Computed values

Neutral antisite germanium on the scandium sublattice (Ge_Sc) (next to 1 As, 2 Ge and 3 Te) in Sc4GeAsTe2 in P2/m, monoclinic (32-atom cell) was studied in r2SCAN, where its mean outward NN displacement Δr around the defect equals 0.017 Å and its maximum host-atom displacement Δr_max equals 0.045 Å.
Within r2SCAN, Co3Pd2Ni3 in R3m is found to have an a-axis lattice constant of 2.579 Å, a unit-cell edge length c of 49.65 Å, a density ρ of 9.853 g/cm3, a ⟨dNN⟩ of 2.496 Å and a shortest interatomic distance of 2.429 Å.